r2SCAN with semicore states predicts that an O atom (bonded to 2 Ga and 1 Zn at 1.81 to 2.02 Å) in amorphous InGaZnO4 quenched at 270 K/ps (defect-free quenched configuration #3) (remark: such values missed their lab check; a learned potential made the glass) has a ¹⁷O quadrupolar coupling constant C_Q of 5.36 MHz.
LAK on r2SCAN geometries gives an O atom (bonded to 2 In and 1 Ga; 2.92 Å from the defect) at an O vacancy (charge +2; the missing O was bonded to 2 In and 1 Ga; nearest metals In at 2.4 Å, Ga at 2.6 Å, Ga at 2.8 Å, In at 3.0 Å and Ga at 3.2 Å) in amorphous In-Ga-Zn oxide (In:Ga:Zn = 1:2:1) (remark: such values missed their lab check; a learned potential made the glass) a ¹⁷O quadrupolar coupling constant C_Q of 4.65 MHz.
HSE06 on r2SCAN geometries gives an O atom (bonded to 1 Ga and 2 Zn at 1.86 to 1.94 Å) in non-crystalline In–Ga–Zn oxide with [In]:[Ga]:[Zn] = 5:1:3 (defect-free quenched configuration #2) (remark: such values missed their lab check; a learned potential made the glass) a ¹⁷O quadrupolar coupling constant C_Q of 5.25 MHz.
DFT (r2SCAN) gives an O atom (bonded to 3 In and 1 Zn; 3.12 Å from the defect) at an O vacancy (charge 0; the missing O was bonded to 3 In; nearest metals In at 2.0 Å, In at 2.1 Å, In at 2.3 Å, In at 2.9 Å and Zn at 3.2 Å) in non-crystalline In–Ga–Zn oxide with [In]:[Ga]:[Zn] = 10:1:1 (remark: such values missed their lab check; a learned potential made the glass; it may ionize in a larger cell) a ¹⁷O quadrupolar coupling constant C_Q of -1.92 MHz and a ηQ of 0.54.
DFT (r2SCAN) gives an O atom (bonded to 2 Ga and 1 Zn; 2.91 Å from the defect) at an O vacancy holding one H (charge +1; as H on metal; the missing O was bonded to 2 Ga and 1 Zn; nearest metals Zn at 1.9 Å, Ga at 1.9 Å, Ga at 1.9 Å, Ga at 3.2 Å and Ga at 3.4 Å) in non-crystalline In–Ga–Zn oxide with [In]:[Ga]:[Zn] = 1:1:4 (remark: such values missed their lab check; a learned potential made the glass) a ¹⁷O quadrupolar coupling constant C_Q of 4.72 MHz and a ηQ of 0.55.
HSE06 on r2SCAN geometries predicts that an O atom (bonded to 2 Ga and 1 Zn; 2.80 Å from the defect) at an O vacancy (charge +2; the missing O was bonded to 3 Ga and 1 Zn; nearest metals Ga at 2.1 Å, Ga at 2.3 Å, Ga at 2.8 Å, Zn at 2.9 Å and Ga at 3.1 Å) in amorphous Ga-Zn mixed oxide with a molar Ga-to-Zn ratio of 5:1 (remark: such values missed their lab check; a learned potential made the glass; includes a lasting rearrangement of the glass) has a ¹⁷O quadrupolar coupling constant C_Q of 5.49 MHz.
LAK on r2SCAN geometries gives an O atom (bonded to 4 In at 2.08 to 2.35 Å) in amorphous In-Ga mixed oxide with a molar In-to-Ga ratio of 3:1 (defect-free quenched configuration #3) (remark: such values missed their lab check; a learned potential made the glass) a ¹⁷O quadrupolar coupling constant C_Q of 3.86 MHz.
DFT (r2SCAN) gives an O atom (bonded to 3 In and 1 Zn at 2.06 to 2.27 Å) in amorphous In-Zn mixed oxide with a molar In-to-Zn ratio of 1:1 (defect-free quenched configuration #3) (remark: such values missed their lab check; a learned potential made the glass) a ¹⁷O quadrupolar coupling constant C_Q of -1.92 MHz and a ηQ of 0.37.